formula & case & method & remark & log10 of the net rate per site in s⁻¹, ignoring competing reactions (150 °C) & log10 of the net rate per site in s⁻¹, ignoring competing reactions (250 °C) & log10 of the net rate per site in s⁻¹, ignoring competing reactions (350 °C) \\
\hline
amorphous HfO2 surface with an OH density of 6.7 nm⁻² & reaction O-[C5H10F3Si]* + Hf(NMe2)4 → O-Hf(NMe2)3* + [C5H10F3Si]NMe2 (Hf(NMe2)4 = tetrakis(dimethylamido)hafnium) at a full inhibitor layer of (dimethylamino)dimethyl(3,3,3-trifluoropropyl)silane (bound by SiMe2(C2H4CF3)(NMe2) + H* → SiC5H10F3* + C2H7N; 1.7 per nm²), less one molecule per cell,, 1.19 nm² periodic slab, gas held at 10 Pa & transition-state theory on rev-vdW-DF2//r2SCAN+rVV10 & not checked against measurements; an unconfirmed saddle; one patch of a glass that a learned potential made; the separated products may be too high; with estimated vibrations & -11.2 & -10.6 & -10.1 \\